Simulation summary

langbeinite-type Cs2Mg2Mo3O12
functional: NEVPT2
position of the ³T_2(³F) band of Ni²⁺: 0.96 eV
³T1(F) crystal-field transition energy of divalent nickel: 1.63 eV
Ni²⁺ ³T_1(P) band position: 3.27 eV

farringtonite Mg3(PO4)2
functional: NEVPT2
position of the ³T_2(³F) band of Ni²⁺: 0.87 eV
³T1(F) crystal-field transition energy of divalent nickel: 1.51 eV
Ni²⁺ ³T_1(P) band position: 3.17 eV

Zn2ThGe4O12 (P4/nbm)
functional: NEVPT2
position of the ³T_2(³F) band of Ni²⁺: 0.77 eV
³T1(F) crystal-field transition energy of divalent nickel: 1.41 eV
Ni²⁺ ³T_1(P) band position: 3.11 eV

MgO
functional: NEVPT2
position of the ³T_2(³F) band of Ni²⁺: 1.16 eV
³T1(F) crystal-field transition energy of divalent nickel: 1.97 eV
Ni²⁺ ³T_1(P) band position: 3.51 eV